Calculated properties

diamond cubic Si [Fd-3m], Sn on Si's site next to interstitial Si, charge +1, spin 1/2, about Cs symmetry, nucleus: Si with 6 Si at 2.43 to 2.77 Å and 1 Sn at 2.68 Å, part of the defect and with the most spin by DFT-HSE06 (remark: this charge is never the stable one) -> integrated spin magnetization in the atom's Voronoi volume 0.245 electrons, integrated s spin density inside the atomic PAW sphere 0.010 electrons, integrated p spin density inside the atomic PAW sphere 0.086 electrons, d contribution to the site's PAW-sphere spin magnetisation 0.006 electrons